Simulation summary

Q: What does r²SCAN give for Ta5Mo2 [C2/m, #12]?
A: The volume is 17.3 Å³/atom.

Q: What does r²SCAN give for a neutral N monovacancy (next to 2 Nb) in YNbN2 [Pnma, #62] (simulation box of 32 atoms)?
A: The density of states within about 0.4 eV of the Fermi level is 0.320 states/eV per atom.